Calculations on a (010) slab of RuB2-type OsB2 (top layer half a layer of Os, then B) with r²SCAN yield an outer atoms move out from slab middle (Os) of -0.35 Å.
With r²SCAN, we obtain for a (011) slab of NiBaSi2 (Pmmn) (top layer Ba, then Si) an outer atoms move out from slab middle (Ba) of -0.03 Å.
Calculations on a (110) slab of Sr3NF3 (Pm-3m) (top layer half a layer of Sr2F2, then SrNF) with r²SCAN (remark: The ionisation energy lies outside the usual range, so it may be wrong) yield an outer atoms move out from slab middle (Sr) of -0.23 Å and an outer atoms move out from slab middle (F) of 0.01 Å.
With r²SCAN, we obtain for the (001) surface of MgSi16O32 (P2/m) (ending in 2 O over Si2O, Si2O and 2 O) an outer atoms move out from slab middle (O) of -0.98 Å.
With r²SCAN, we obtain for the (11-2) surface of SrInF5 (C2/c) (ending in F over F and F) an outer atoms move out from slab middle (F) of -0.07 Å.
With r²SCAN, we obtain for a (01-12) slab of calcite-type AlBO3 (top layer half a layer of BO, then O) an outer atoms move out from slab middle (B) of -0.52 Å and an outer atoms move out from slab middle (O) of -0.14 Å.
With r²SCAN, we obtain for a (010) slab of Fe2HfSi2 (Pbcm) (top layer Fe, then Si) an outer atoms move out from slab middle (Fe) of -0.13 Å.
Calculations on a (100) slab of VAlGa2O6 (C2/c) (top layer Ga, then O) with r2SCAN+U yield an outer atoms move out from slab middle (Ga) of -0.64 Å.
Calculations on the (100) surface of RuRhGa2 (Fm-3m) (ending in half a plane of Ga over RuRh) with r²SCAN yield an outer atoms move out from slab middle (Ga) of -0.23 Å.
Calculations on a (110) slab of ZnSO4 (Cmcm) (top layer half a layer of Zn, then O) with r²SCAN yield an outer atoms move out from slab middle (Zn) of -1.06 Å.
Calculations on a (01-12) slab of Ir2CaBa3O9 (P-3m1) (top layer half a layer of O, then BaIr) with r²SCAN yield an outer atoms move out from slab middle (O) of -0.22 Å.
Calculations on the (010) surface of Ca3Zn4Si4 (Immm) (ending in Ca3Zn4Si4 over Ca3Zn4Si4) with r²SCAN yield an outer atoms move out from slab middle (Ca) of -0.14 Å and an outer atoms move out from slab middle (Si) of 0.07 Å.